Within rev-vdW-DF2, Al-terminated Ni₂Al₃(101̄1) with an adsorbed P atom is found to have a d(P_ads–Al_surf), shortest of 2.41 Å.